First-principles data

Crystal	Space group	Case	Method	Remark	Result
Mg2FeCu7In2 intermetallic	Cmm2	close pair	DFT-HSE06	-	density of states within about 0.4 eV of the Fermi level 0.340 states/eV per atom; spin polarisation near the Fermi level -2.14 %; net spin moment of the cell 5.753 μB; largest spin moment on one atom 3.138 μB
SrRh2Ga2 intermetallic	P4/nmm	(100) slab, 6.5 Å film	optB88-vdW	-	work function 3.93 eV
HfCu2	P6/mmm	(11-20) surface, 12.7 Å film	r²SCAN+rVV10	-	work function 4.41 eV
CoPt2Ni3 intermetallic	Cm	(010) slab, 5.3 Å film	DFT-r2SCAN	doubtful: the cells may differ in a second way, such as a distortion that only some of them made, so their differences needn't come from the stated change	surface energy 2.16 J/m²
SrMg6In6 intermetallic	C2/m	neutral magnesium vacancy (V_Mg) (site 2 of 2), 26-atom cell, from the pure elements	r²SCAN+D3(BJ)	-	formation energy 0.77 eV
ruthenium zinc oxide (Ru2ZnO6)	P42/mnm	substitutional molybdenum on the ruthenium site (Mo_Ru), 1 in 8	DFT-r2SCAN	-	substitution energy -3.87 eV
BaPbHf2O6	Amm2	Sb substituting for Pb, 1 in 4	DFT-HSE06	-	lattice constant a 8.319 Å; lattice constant b 5.868 Å; lattice constant c 5.935 Å; mean distance from the doped site to its nearest neighbour 2.025 Å; change in volume per atom 0.144 %
hafnium niobium tungsten carbide (Hf2NbWC4)	C2/m	-	DFT-PBEsol	-	volume 11.3 Å³ per atom